Calculated properties

rev-vdW-DF2 with HSE06 band edges predicts that the Cr(Sb) defect in BiSbTe₃ in No. 10 (chemically ordered alloy, elemental reservoirs (Δμi = 0 for all species)) (remark: an unsure finite-size correction; not checked against measurements) has a formation energy with Fermi level in mid gap of 0.22 eV and a most stable charge with Fermi level in mid gap of 0.00 e. PBE0-D3(BJ)/SMD//B3LYP-D4 predicts that the aqueous cleavage of the Ge-Ge bond of GeH(GeH3)(OH)-GeH3 (a cluster model of germanium) by acid hydrolysis with H3O⁺ (3 further explicit waters, etchant at 1 mol/L, direct path with no adduct) (remark: this method missed its lab check; probably too high, as the hydronium must stay beside the bond) has a Gibbs energy of the reactant complex relative to the separated reactants (25 °C) of 14.1 kJ/mol, a Gibbs energy of the transition state relative to the separated reactants (Ge-O forms, Ge-Ge breaks and H transfer, 25 °C) of 168.3 kJ/mol and a Gibbs energy of the product complex relative to the separated reactants (25 °C) of 29.5 kJ/mol. r²SCAN gives an O atom (bonded to 2 Ga and 1 Zn; to 2 Ga and 2 Zn without the defect; 2.97 Å from the defect) at interstitial H (charge -1; as a hydroxyl; nearest metals Zn at 2.5 Å, Zn at 2.6 Å, Ga at 2.7 Å, Zn at 2.7 Å and Ga at 2.7 Å) in amorphous GaZnO_x (Ga/Zn = 1/2) (remark: not checked against measurements; a learned potential made the glass; metals trap two of the electrons, and in HSE06 such forms are almost never as stable as charge +1; includes a lasting rearrangement of the glass; without the cell's charged background, about 0.2 eV higher per unit of positive charge; with the core hole its sign may differ) an initial-state O 1s binding-energy shift (relative to its element's mean in the defect-free film) of 0.26 eV and an initial-state O 1s binding-energy shift (relative to the same atom without the defect) of -0.07 eV. rev-vdW-DF2 predicts that the activated complex for boron diffusion into the (110) face of tungsten (B coverage 1.8 × 10¹⁴ cm⁻², lowest-energy adsorption site ↔ lowest-energy subsurface site no deeper than 2.15 Å) has a largest displacement of a host atom of 0.65 Å and a strain energy of the host lattice of 3.22 eV. r²SCAN gives the (Si(C)–V(C)) defect complex in 4H-SiC in No. 186 (4H polytype, charge -1, C1 symmetry, local vibrational mode: the highest of 2, mainly a stretch of Si-Si, in a phonon gap) (remark: its lab check passed, but had no case like this) a harmonic wavenumber of 658 cm-1, a harmonic wavenumber (³⁰Si in place of ²⁸Si at the defect's Si) of 648 cm-1 and a harmonic wavenumber (³⁰Si in place of ²⁸Si at a Si 2.16 Å from the defect's Si) of 653 cm-1. rev-vdW-DF2 gives the reaction AlH(iPr-amd)* → AlH* + iPr-amd* on Co(0001) (iPr-amd: N,N'-diisopropylacetamidinate) (remark: this method missed its lab check) an activation barrier from the adsorbed reactant of 0.54 eV. GGA-PBEsol predicts that the Σ59 (553)[1-10] symmetric tilt grain boundary in rock-salt TiN (remark: not checked against measurements) has a work of separation of 3.72 J/m². HSE06 on r²SCAN geometries predicts that an O atom (bonded to 1 In and 3 Zn; 3.38 Å from the defect) at an O vacancy (charge +2; the missing O was bonded to 2 In and 1 Zn; nearest metals Zn at 2.2 Å, In at 2.6 Å, In at 2.6 Å, Zn at 2.9 Å and In at 3.1 Å) in amorphous InGaZnO_x (In/Ga/Zn molar ratio 3/1/2) (remark: such values missed their lab check; a learned potential made the glass) has a quadrupole coupling C_Q of ¹⁷O of 2.75 MHz. ωB97M-V/SMD//B3LYP-D4 gives the reaction Si(OH)₂F-OH + H2O (Si–O cleavage, aq) (associative pathway in pure water, 3 extra explicit H2O) (remark: this method missed its lab check) a Gibbs energy barrier at 25 °C (largest rise from the reactants or any minimum reached first) of 59.5 kJ/mol and a log10 of the Eyring rate per bond in s⁻¹ (25 °C, in pure water) of 2.4. r²SCAN+rVV10 gives the reaction O-AlMe2* + Me2NNH2 → O-AlMe(NHNMe2)* + CH4 (co-reactant's ligand exchange; following O-H* + AlMe3 → O-AlMe2* + CH4; the grafted Al is bonded to one O and one OH of the surface) on (101) face of α-cristobalite (SiO₂) bearing 4.9 single silanols (≡Si–OH) per square nanometre (1.63 nm² supercell) a zero-point correction to the activation barrier (from the adsorbed state) of -0.10 eV and a zero-point correction to the transition-state energy (relative to the separated reactants) of -0.07 eV. r²SCAN predicts that a Ga atom (bonded to 5 O at 1.83 to 2.22 Å) in amorphous GaZnO_x (Ga/Zn = 1/1) (defect-free, melt-quenched sample 7) (remark: such values missed their lab check; a learned potential made the glass) has a quadrupole coupling C_Q of ⁷¹Ga of 22.9 MHz and a field-gradient asymmetry η of 0.31. DD-PBE0 gives an interstitial O2 molecule in amorphous In-Ga-Zn oxide (In:Ga:Zn = 1:3:2) (at a site beside a void where it rests at charge 0 as a triplet O2 molecule, with O bonded to no metal, and O bonded to no metal, Fermi level at the conduction band minimum, against O2 gas) (remark: a learned potential made the glass; not checked against measurements, and a related check on crystals missed; without dispersion; one site in one model) a formation energy (charge -1) of -0.45 eV. binary-encounter-Bethe (BEB) theory on Hartree-Fock orbitals with an ωB97M-V threshold predicts that gaseous Si(NMe2)3(OiPr) (name: tris(dimethylamino)(isopropoxy)silane) (remark: this method missed its lab check) has a peak total electron-impact ionization cross section of 34.7 Å². rev-vdW-DF2 gives solid Fe(C12H20P)2 (C12H20P has SMILES CCc1[p-]c(CC)c(CC)c1CC) (molecular crystal, space group C2/c, 4 formula units per primitive cell) (remark: this method missed its lab check on differences between like compounds; this functional's sublimation energies depend on the pseudopotentials) a static sublimation energy (no vibrations) of 153.7 kJ/mol, a sublimation enthalpy at 298 K (estimated as the static energy minus 2RT) of 148.7 kJ/mol, an energy to separate the crystal into unrelaxed molecules of 157.3 kJ/mol and an energy change of a free molecule on relaxing from its shape in the crystal of -3.6 kJ/mol. HSE06 + one-dimensional multiphonon theory predicts that the (Ga(In)–V(In)) defect complex in bixbyite In₂O₃ (at In sites with 6 O neighbors (average 2.19 Å) and 6 O neighbors (average 2.19 Å), spin moment 1 μB in the 0 charge state and 0 μB in the -1 charge state) (remark: a lower electronic state was found; the host also self-traps holes; from an extrapolated curve; other routes probably dominate; near or past the s-wave limit, so it only shows fast capture; such values missed their lab check badly, and real capture can be far faster) has a direct multiphonon capture cross-section at 300 K (hole capture at charge -1) of 2.9e-15 cm², a direct multiphonon capture cross-section at 450 K (hole capture at charge -1) of 4.9e-15 cm², a direct multiphonon capture coefficient at 300 K (hole capture at charge -1) of 1.5e-08 cm³/s and an activation energy of the capture cross-section near 300 K (hole capture at charge -1) of 0.03 eV. r²SCAN gives the Tc(Ti) defect in antiferrodistortive SrTiO₃ (net spin moment: 0 μB for charge +3, 1 μB for charge +2) (remark: depends on the cell's size; may include a distortion of the host itself; such energies were too low in their lab check) a vertical emission energy if radiative (electron capture at charge +3) of 0.70 eV, a vertical photoionization energy (electron release from charge +2) of 2.17 eV, a vertical emission energy if radiative (hole capture at charge +2) of 0.13 eV and a vertical photoionization energy (hole release from charge +3) of 1.61 eV. HISS predicts that Be on C's site next to a vacancy of C in C in Fd-3m (net spin 1 μB at charge -1 and 2 μB at charge -2) (remark: this method missed its lab check) has a transition level above valence band (-1/-2) of 2.76 eV and a transition level below conduction band (-1/-2) of 3.26 eV. r²SCAN predicts that the Pd(Ti) defect in rutile TiO₂ (charge 0, atom: Ti with 6 O at 1.94 to 1.98 Å, 3.6 Å from the defect) has a Bader charge of Ti (ground state) of 2.33 e and a change in the Bader charge of Ti (from the perfect crystal) of -0.01 e. r²SCAN+rVV10//rev-vdW-DF2 predicts that H loss from adsorbed CH₂CH to give C₂H₂* and H* on Al/Rh-terminated RhAl(110) with 15.8 atoms/nm² of predeposited Al (surface cell area 1.01 nm²) (remark: the same calculation in rev-vdW-DF2 missed its lab check on clean surfaces' barriers; the surface itself rearranges) has an activation barrier from the adsorbed reactant of 0.90 eV and a reverse activation barrier from the separately adsorbed products of 0.61 eV. RPBE predicts that O diffusion along the Σ7 (21-30)[0001] symmetric tilt grain boundary in hcp Ru (remark: the same calculation in r2SCAN missed its lab check) has an activation energy including any defect formation (along [0001]) of 0.67 eV, an activation energy including any defect formation (along [4-510]) of 2.13 eV, an activation energy in the easiest direction minus the bulk's of -0.31 eV and an activation energy in the easiest direction minus the bulk's, plus the segregation energy of -2.22 eV. harmonic transition-state theory on RPBE//rev-vdW-DF2 predicts that H₂_ads → 2 H_ads on Rh(211) (preadsorbed Cp, 2.2 nm⁻²) (surface cell area 1.78 nm²) (remark: the layer rearranges into a higher form than its reference, and a lower one may exist; it may split as it lands) has a log10 of the forward rate constant in s⁻¹ (200 °C) of 4.7, a log10 of the forward rate constant in s⁻¹ (300 °C) of 6.3 and a log10 of the forward rate constant in s⁻¹ (400 °C) of 7.4. r²SCAN with half a core hole gives an O atom (neighbours Zn at 1.96 Å (which has 4 O), Zn at 2.00 Å (4 O), In at 2.14 Å (5 O), In at 2.35 Å (6 O)) in amorphous InGaZnO_x (In/Ga/Zn molar ratio 5/1/6) (defect-free, melt-quenched sample 5, broadened by 1 eV, energy scale aligned to the experimental peak of ZnO) (remark: not checked against measurements; a learned potential made the glass) a peak cross-section of the O K-edge absorption (the only peak) of 1.23 Mb. PBEsol on HSE06 geometries gives the Ge(Mg) defect in B1 MgO (charge +1, spin 1/2, about Oh symmetry, nucleus: Mg with 6 O at 2.07 to 2.15 Å, 4.24 Å from the atom with the most spin, mean of 6 alike) (remark: this charge is never the stable one) a quadrupole coupling eQVzz/h of ²⁵Mg of 1.99 MHz and a net spin on the atom (in its Voronoi cell) of 0.009 electrons. r²SCAN ΔSCF predicts that a Ga atom (neighbours O at 1.82, 1.83 and 1.93 Å; H at 1.57 Å; nearest metal In at 3.13 Å; 1.57 Å from the defect) at an O vacancy holding one H (charge -1; as H on metal; the missing O was bonded to 1 In and 2 Ga; nearest metals Ga at 1.9 Å, Ga at 2.0 Å, In at 2.3 Å, In at 3.0 Å and Zn at 3.5 Å) in amorphous InGaZnO_x (In/Ga/Zn molar ratio 2/1/1) (remark: not checked against measurements; a learned potential made the glass; it may ionize in a larger cell; metals trap two of the electrons, and in HSE06 such forms are almost never as stable as charge +1; without the cell's charged background, about 0.2 eV higher per unit of positive charge) has a core-level Ga 2p binding-energy shift (relative to its element's mean in the defect-free film) of -0.23 eV.